First-principles data

[r2SCAN+U] calcium manganese oxide (CaMn4O8) [No. 59]: maximum local magnetic moment = 3.29 μB, saturation magnetisation μ_0M_s = 0.00 T, energy change from FM to the most stable non-FM ordering = -4 meV per magnetic atom
[r2SCAN] CoFe2SiN4 [No. 121]: maximum local magnetic moment = 3.37 μB
[r2SCAN+rVV10] manganese beryllium phosphide (MnBe2P2) [No. 137]: maximum local magnetic moment = 3.94 μB, saturation magnetisation μ_0M_s = 0.00 T, energy change from FM to the most stable non-FM ordering = -216 meV per magnetic atom
[r2SCAN+U] copper manganese fluoride (CuMn2F6) [No. 1]: maximum local magnetic moment = 4.19 μB, saturation magnetisation μ_0M_s = 0.41 T, energy change from FM to the most stable non-FM ordering = -39.4 meV per magnetic atom